Computed values

| crystal | symmetry | system | method | remark | result |
|---|---|---|---|---|---|
| C₄Ta₃Zr | #139 | neutral Zr vacancy defect, 32-atom cell | r2SCAN+D3(BJ)-ATM+SOC | - | density of electronic states g(E) within roughly 0.4 eV on either side of the Fermi level 0.232 states/eV per atom |
| C₃Hf₅N₃Ti | #156 | - | r2SCAN+rVV10+SOC | - | density of electronic states g(E) within roughly 0.4 eV on either side of the Fermi level 0.242 states/eV per atom |
| Cr₂Fe₅ | #139 | - | PBEsol | - | density of electronic states g(E) within roughly 0.4 eV on either side of the Fermi level 0.995 states/eV per atom; spin polarization ratio near the Fermi energy 20.67 %; highest spin magnetic moment among all atomic sites 2.335 μ_B |
| Y3RuGa3Ge2 | P31m | - | r2SCAN+rVV10 | - | density of electronic states g(E) within roughly 0.4 eV on either side of the Fermi level 0.295 states/eV per atom |
| Pd₉Sb₂Zr | #123 | - | rVV10 | - | density of electronic states g(E) within roughly 0.4 eV on either side of the Fermi level 0.473 states/eV per atom |
| Pt₂Se₈SnTa | #6 | neutral Se vacancy defect (site 5 of 8), 24-atom cell | r2SCAN+D3(BJ) | - | density of electronic states g(E) within roughly 0.4 eV on either side of the Fermi level 0.261 states/eV per atom |
| GeScZr (001) surface | #129 | 22.5 Å film | PBEsol | - | E_surf 1.04 J/m2 |
| BrCl | Cmcm | neutral Cl vacancy, 32-atom cell | LDA | doubtful: the run may have ended in a false, metastable or unconverged electronic or spin state | net magnetic moment of the simulation cell (spin only) 0.048 μ_B; highest spin magnetic moment among all atomic sites 0.007 μ_B |